formula  space group  theory  remark  mixing enthalpy with respect to Cmcm Zr3Co and Cmcm Hf3Co [meV/atom]
HfZr2Co  Cmc21  OFR2  doubtful: it includes the strain energy of another functional's geometry  0.564